[DFT-PBEsol] GeSiO4 (Cmmm), neutral Si vacancy, 24-atom cell: avg. 1NN radial relaxation around the defect (+ outward, − inward) = 0.123 angstrom, largest displacement of a host atom = 0.190 angstrom